Computed values

Q: What does HISS give for oxygen interstitial near the heterointerface of an amorphous HfO2 film on amorphous In2O3 (in a-In2O3, 2.9 Å from interface 2, nearest neighbours 1 Hf + 2 In (q = +1) and 4 In (q = -2)) (remark: one site in one model; one charge is only metastable; the glass itself may hold the carrier; the defect moves or rebonds away from this site; its depth differs with its charge; the same calculation in HSE06 missed its lab check)?
A: The transition level above valence band of amorphous In2O3 (0/-1) is 3.39 eV.